A neutral selenium-on-sulfur antisite defect (site 1 of 2) in rhombohedral Y8PtSe3S4 (R-3m) (64-atom cell) was studied in HSE06, where its DOS within ~0.4 eV of E_F equals 0.391 states/eV per atom.
Within r²SCAN, silicon-site aluminum (next to 3 Fe and 6 Ti) in hexagonal TiFeSi (P-62m) (1 in 9) (remark: doubtful: the average over energy may be far from the value at the Fermi level itself, and can even change the other way) is found to have a DOS within ~0.4 eV of E_F of 0.571 states/eV per atom and a spin polarization ratio near the Fermi energy of 15.56 %.
orthorhombic Ca5Zn2Al (Fmmm) was studied in r2SCAN+D3(BJ), where its DOS within ~0.4 eV of E_F equals 0.758 states/eV per atom.
Within r2SCAN+D3(BJ)-ATM, monoclinic Ba2Pd2LiAgZn2 (Pm) is found to have a DOS within ~0.4 eV of E_F of 0.444 states/eV per atom and an energy of mixing ΔE_mix (reference states: BaPdAgZn and BaPdLiZn, both in space group R3m) of -6.158 meV per atom.
A neutral iron vacancy (site 2 of 2) in orthorhombic MnFe6Ga6 (Immm) (26-atom cell) was studied in r2SCAN+rVV10, where its DOS within ~0.4 eV of E_F equals 0.480 states/eV per atom, its spin polarization ratio near the Fermi energy equals -28.28 %, its net μ_spin per cell equals 32.29 μB and its maximum spin magnetic moment on a single atom equals 3.964 μB.
Fe substituting for Ni in MgNi2P2 (I4/mmm) (1 in 10) was studied in LDA, where its DOS within ~0.4 eV of E_F equals 0.465 states/eV per atom.
rhombohedral Sc8C4N (R-3m) was studied in BLYP (remark: doubtful: the average over energy may be far from the value at the Fermi level itself, and can even change the other way), where its DOS within ~0.4 eV of E_F equals 0.599 states/eV per atom.
Boron-site aluminum in tetragonal W2B (tungsten hemiboride) (I4/mcm) (1 in 8) was studied in r²SCAN, where its DOS within ~0.4 eV of E_F equals 0.512 states/eV per atom.
Within GAM, Pt substituting for As in Cu3AsS4 (I-42m) (1 in 4) is found to have a DOS within ~0.4 eV of E_F of 0.302 states/eV per atom.
Within GGA-PBEsol, a neutral Nb-on-Hf antisite in HfZr3NbN5 (I4mm) (50-atom cell) (remark: doubtful: the cells may differ in a second way, such as a distortion that only some of them made, so their differences needn't come from the stated change) is found to have a DOS within ~0.4 eV of E_F of 0.350 states/eV per atom.
Within HSE06, a neutral calcium vacancy (4-fold site) in triclinic Sr2Ca3Zn2 (P-1) (35-atom cell) is found to have a DOS within ~0.4 eV of E_F of 0.871 states/eV per atom.
Within GGA-PBEsol, cobalt-site aluminum (site 2 of 3) in monoclinic Ti6MoCo5 (C2/m) (1 in 15) is found to have a DOS within ~0.4 eV of E_F of 0.919 states/eV per atom, a spin polarization ratio near the Fermi energy of 8.84 %, a net μ_spin per cell of 4.965 μB and a maximum spin magnetic moment on a single atom of 0.667 μB.